Simulation summary

[optB88-vdW//rev-vdW-DF2] *CH2CHCO → *CHCHCO + *H over Ru(0001) (remark: not checked against measurements): reaction energy with each species adsorbed separately = -0.31 eV
[rev-vdW-DF2 on r²SCAN+rVV10 geometries] hydrogenated amorphous silicon carbonitride (SiCN:H) with 39% H (modelled as Si36N22C28H54), reaction Si-C + H2O → Si-OH + H-C of one molecule with one Si-C bond, at one 1.92 Å bond picked for a low transition state, with the attacked Si bonded to 2 N and 2 C, and the leaving C to 1 H and 3 Si at angles of 93°, 102° and 146° to the bond (remark: the same calculation in r2SCAN+rVV10 missed its lab check on reaction energies; the glass is a bond-switching model): ΔE_rxn (vs. free molecule + empty glass, negative = favourable) = -0.80 eV
[rev-vdW-DF2] the reaction CH2N* → HCN* + H* on Si-terminated TaSi2(10-12) (remark: not checked against measurements; the surface itself rearranges): reaction energy with each species adsorbed separately = 0.28 eV
[RPBE//rev-vdW-DF2] the reaction cyclo[C(CH2CH3)CH2CH2CH2CH2]* → cyclo[C(CH2CH3)CH2CH2CH2CH]* + H* on Al-terminated RuAl(100) (remark: not checked against measurements): reaction energy with each species adsorbed separately = 0.29 eV
[rev-vdW-DF2] the reaction Mo(cyclo[CCHCHCHCHCH])* → Mo* + cyclo[CCHCHCHCHCH]* on Mo(321) (remark: this method puts whole depositions too far uphill): reaction energy with each species adsorbed separately = 0.31 eV
[optB88-vdW//rev-vdW-DF2] the reaction W(C2H4)F5* → WF5* + C2H4* on W(110) (remark: this method puts whole depositions too far uphill; a bond is so stretched that an adsorbate may be little more than its pieces): reaction energy with each species adsorbed separately = -1.15 eV
[rev-vdW-DF2] CH3C(O)CHC(CH2)O(ads) → CH2C(O)CHC(CH2)O(ads) + H(ads) on NiSi(010) (Ni/Si termination, b < a < c) (remark: not checked against measurements): reaction energy with each species adsorbed separately = 0.03 eV
[HSE06-D3(BJ)//r²SCAN+rVV10] hydroxylated cubic bixbyite In2O3(111) with 3.4 bridging OH groups per nm², reaction OH* + aniline → NHPh* + H2O (surface group's replacement), 1.78 nm² cell (remark: not checked against measurements; the product isn't quite the equation's): energy of reaction between isolated reactants and isolated products = 0.16 eV, E(adsorbed products) − E(separated reactants), before desorption = -1.03 eV, product desorption energy = 1.19 eV
[ωB97M-V//r²SCAN+rVV10] non-crystalline SiO2 with 4.1 surface OH groups per square nanometer, reaction O-H* + Ru(EtCp)2 → O-Ru(EtCp)* + EtCpH (Ru(EtCp)2 = bis(ethylcyclopentadienyl)ruthenium) at a full inhibitor layer of (3-aminopropyl)triethoxysilane (bound by APTES + H* → SiC7H18NO2* + C2H6O; 1.4 per nm²), 1.45 nm² cell (remark: not checked against measurements; one patch of a glass that a learned potential made; the slab has a lower form): ΔE_rxn (separated reactants → adsorbed products) = 1.18 eV
[r²SCAN+rVV10] bare Cu(111) slab, reaction [C2F3O2]* + HfCp(NMe2)3 → NMe2* + [C2F3O2]Hf(C5H5)(NMe2)2* (HfCp(NMe2)3 = (cyclopentadienyl)tris(dimethylamido)hafnium) at a full inhibitor layer of CF3COOH (bound by CF3COOH → C2O2F3* + ½ H2; 6.1 per nm²), less one molecule per cell,, 1.48 nm² cell (remark: not checked against measurements): ΔE_rxn (separated reactants → adsorbed products) = -1.38 eV
[HSE06-D3(BJ)//r²SCAN+rVV10] OH/NH-covered β-Si3N4(0001), with 6.0 OH nm⁻² and 6.0 NH nm⁻², reaction O-H* + Mo(NtBu)2(NMe2)2 → O-Mo(NtBu)2(NMe2)* + HNMe2 (Mo(NtBu)2(NMe2)2 = bis(tert-butylimido)bis(dimethylamido)molybdenum), 1.50 nm² cell (remark: not checked against measurements; the slab has a lower form): ΔE_rxn (separated reactants → adsorbed products) = -1.72 eV, ΔE, separated reactants → separated products = -1.39 eV, by-product desorption energy = 0.33 eV
[ωB97M-V//r²SCAN+rVV10] non-crystalline HfO2 with 6.7 surface OH per nm², reaction O-H* + O-Hf(NEtMe)3* → (O)2Hf(NEtMe)2* + HNEtMe (later ligand exchange; following O-H* + Hf(NEtMe)4 → O-Hf(NEtMe)3* + HNEtMe; the grafted Hf is bonded to two O and one OH of the surface), 1.19 nm² cell (remark: not checked against measurements; one patch of a glass that a learned potential made; other bonds change too): E_rxn to fully separated products = 1.08 eV, product desorption energy = 1.14 eV
[HSE06-D3(BJ)//r²SCAN+rVV10] amorphous Al2O3 with 7.2 OH per nm², reaction SiMe3(OMe) → SiMe3* + OMe* (SiMe3(OMe) = methoxytrimethylsilane), 1.11 nm² cell (remark: not checked against measurements; one patch of a glass that a learned potential made; the product is barely a minimum; the slab has a lower form): ΔE_rxn (separated reactants → adsorbed products) = -0.07 eV
[r²SCAN+rVV10//rev-vdW-DF2] reaction AlH2(iPr-amd)* → AlH2* + iPr-amd* on Al-terminated θ-CuAl2(001), iPr-amd: N,N'-diisopropylacetamidinate (remark: this method puts whole depositions too far uphill): reaction energy with each species adsorbed separately = 0.35 eV
[RPBE//rev-vdW-DF2] elementary step BBB* → B2* + B* at the Al/Rh-terminated (110) surface of RhAl (remark: not checked against measurements): reaction energy with each species adsorbed separately = 0.58 eV
[HSE06-D3(BJ)//r²SCAN+rVV10] otherwise H-covered Si(001)-2×1 with rebonded SB steps, reaction AsH2* + H* → AsH* + H2(g) (elimination from an adsorbed fragment; the group's H leaves with the other site's H) at two neighbouring rebonded atoms at a step's foot (Si-AsH2 and Si-H), 4.73 nm² cell (remark: not checked against measurements; the path's product lies well above the lowest): energy change of reaction up to the adsorbed products = 2.03 eV
[optB88-vdW//rev-vdW-DF2] the reaction Al(CH3CH(CH2)CH3)3Br* → Al(CH3CH(CH2)CH3)3* + Br* on Al-terminated γ-TiAl(110) (remark: this method puts whole depositions too far uphill): reaction energy with each species adsorbed separately = 0.26 eV
[RPBE//rev-vdW-DF2] reaction TaCp(CO)* → Ta(Cp)* + CO* on Al-terminated Al3Ta(110) (remark: this method puts whole depositions too far uphill): reaction energy with each species adsorbed separately = 0.85 eV
[RPBE//rev-vdW-DF2] cyclo[CH(SiCl2)CHCHCHCH]* ⟶ (Cp)* + SiCl2* on CoSi(100) with mixed Co/Si termination (remark: not checked against measurements): reaction energy with each species adsorbed separately = 0.22 eV
[r²SCAN+rVV10//rev-vdW-DF2] the reaction CH2OH* → CH2* + OH* on Si-terminated NiSi2(111) (remark: not checked against measurements): reaction energy with each species adsorbed separately = -0.98 eV
[r²SCAN+rVV10//rev-vdW-DF2] step RuF5* + H* → RuF4* + HF* on the Ru/Si-terminated (110) facet of RuSi in the CsCl structure (remark: this method puts whole depositions too far uphill): reaction energy with each species adsorbed separately = 0.66 eV
[rev-vdW-DF2] Cl atom transfer from adsorbed AlClF2 to the Al-terminated Al3Ti(110) surface, leaving AlF2* (remark: this method puts whole depositions too far uphill): reaction energy with each species adsorbed separately = 0.41 eV
[r²SCAN+rVV10//rev-vdW-DF2] surface reaction C2H2* → CHC* + H* on the Si-terminated IrSi(011) surface (axes b < a < c) (remark: not checked against measurements): reaction energy with each species adsorbed separately = 0.43 eV
[RPBE//r²SCAN+rVV10] Re(0001) with 3.8 O/nm² on the terrace, etch step *ReO + *O → ReO2(g) (the Re is an adatom, and takes O from the terrace), 1.05 nm² cell (remark: not checked against measurements): ΔE to the adsorbed final state, prior to desorption = 0.27 eV, energy of reaction forming the adsorbed product, lowest-energy structure found = -0.24 eV